DFT results

1. Cs3V2Cl9 [P63/mmc]: r²SCAN+U+rVV10 vibrational free energy (50 K) 27 meV/atom, vibrational free energy (100 K) 21 meV/atom, vibrational free energy (200 K) -3 meV/atom, vibrational free energy (298 K) -38 meV/atom, vibrational free energy (600 K) -189 meV/atom, vibrational free energy (1000 K) -448 meV/atom
2. CuPN2 [I-42d]: DFT (r2SCAN) vibrational free energy (50 K) 92 meV/atom, vibrational free energy (100 K) 90 meV/atom, vibrational free energy (200 K) 83 meV/atom, vibrational free energy (298 K) 69 meV/atom, vibrational free energy (600 K) -3 meV/atom, vibrational free energy (1000 K) -150 meV/atom